Q: What does DFT-HSE06 give for Ta-site Nb (Nb_{Ta}) in TaCuGa2 in P4/mmm (1 out of 8)?
A: The ΔE_sub is -0.50 eV.

Q: What does SCAN give for Si-site Sb (Sb_{Si}) in ZrSiS in P4/nmm (1 out of 8) (remark: doubtful: it includes the strain energy of another functional's geometry)?
A: The ΔE_sub is 1.29 eV.

Q: What does DFT-r2SCAN give for a two-dimensional crystal of MnNiS4?
A: The conduction band minimum below the vacuum level is 5.83 eV.

Task: estimate the DFT-HSE06 result for Rh-site Fe (Fe_{Rh}) in Heusler LiRhGa2 (1 out of 8).
Answer: mean density of states in a window of roughly ±0.4 eV centred on EF 0.304 states/eV per atom, spin polarisation of the electronic states near the Fermi level -3.32 % and max. atomic spin moment ms 2.842 Bohr magnetons

Task: estimate the PET-OMat-S (machine-learned potential) result for a neutral vacant Cu site (Va_{Cu}) in Mn4CuAl5 in P4/mmm (vs. pure elements, 40 atoms/cell).
Answer: ΔEf 0.72 eV

Task: estimate the DFT-HSE06 result for Na2ZnCuF6 in Amm2.
Answer: max. atomic spin moment ms 0.863 Bohr magnetons

Task: estimate the DFT-r2SCAN result for the (001) surface of LaIrO4 in P21/c (3.7 Å film).
Answer: surface energy σ 0.93 J/m^2

Task: estimate the N12 result for Ca2H3F in Pmc2_1.
Answer: enthalpy of mixing ΔH_mix from the Pnma end members CaF2 and CaH2 18.63 meV/atom

Q: What does BLYP give for In-site Cd (Cd_{In}) (site 2 of 5) in In5GaP3As3 in Pm (1 out of 10)?
A: The theoretical energy of the lowest unoccupied state relative to the highest occupied state is 0.000 eV.

Q: What does DFT-r2SCAN give for TaNbMo5P7 in P3m1?
A: The unit-cell parameter a is 3.259 angstrom and the unit cell dimension c is 22.56 angstrom.

Q: What does DFT-PBEsol give for Sn-site Al (Al_{Sn}) in Ti3Sn in Pm-3m (1 out of 8)?
A: The ΔE_sub is 0.22 eV.

Task: estimate the r²SCAN+rVV10 result for Ti2Pt3Cu3(10-10) in R32 (8.1 Å thick).
Answer: mean density of states in a window of roughly ±0.2 eV centred on EF 0.583 states/eV per atom

Task: estimate the PET-OMAD-S (machine-learned potential) result for neutral Mg on the Rh site (Mg_{Rh}) in MgRh3Zn2O8 in R-3m (vs. pure elements, 28 atoms/cell).
Answer: ΔEf -3.67 eV

Q: What does optB86b-vdW give for Zr3AlN in Cmcm?
A: The mean density of states in a window of roughly ±0.4 eV centred on EF is 0.624 states/eV per atom.

Task: estimate the N12 result for the (10-11) surface of Li2CeN2 in P-3m1 (8.0 Å film).
Answer: surface energy σ 0.63 J/m^2

Q: What does vdW-DF3-opt2 give for a two-dimensional crystal of In2Si2Te5S (remark: doubtful)?
A: The conduction band minimum below the vacuum level is 4.72 eV.

Q: What does DFT-HSE06 give for neutral La on the Al site (La_{Al}) in LaPd4ZnAl2 in R-3m (vs. pure elements, 32 atoms/cell) (remark: doubtful: it includes the strain energy of another functional's geometry)?
A: The ΔEf is 1.12 eV.

Q: What does DFT-HSE06 give for B-site Si (Si_{B}) in KBO2 in R-3c (1 out of 12)?
A: The theoretical largest Eg near the Fermi energy is 3.656 eV, the theoretical energy of the lowest unoccupied state relative to the highest occupied state is 1.793 eV, the net magnetic moment of the simulation cell (spin only) is 1 Bohr magnetons and the max. atomic spin moment ms is 0.064 Bohr magnetons.

Q: What does DFT-r2SCAN give for a two-dimensional crystal of In2Ga2S3Se?
A: The me* is 0.23 m₀.

Task: estimate the DFT-PBEsol result for SrCu2SiS4 in I-42m (remark: doubtful).
Answer: direction-averaged hole mass mh (harmonic mean) 0.693 m₀

Task: estimate the r²SCAN+D3(BJ) result for a neutral vacant Ga site (Va_{Ga}) (site 1 of 6) in InGa6As7 in R3m (periodic cell with 42 atoms).
Answer: net magnetic moment of the simulation cell (spin only) 0.910 Bohr magnetons and max. atomic spin moment ms 0.177 Bohr magnetons

Q: What does DFT-r2SCAN give for neutral Mo on the Ta site (Mo_{Ta}) (site 2 of 3) in Hf2Ta3Mo3C8 in P1 (vs. pure elements, 32 atoms/cell)?
A: The ΔEf is 1.62 eV.

Task: estimate the DFT-HSE06 result for Sr3LiAu2Sn3 in R32.
Answer: mean density of states in a window of roughly ±0.4 eV centred on EF 0.248 states/eV per atom

Task: estimate the WC result for InSeO3F(001) in P-1 (19.6 Å thick).
Answer: theoretical band-gap energy 2.87 eV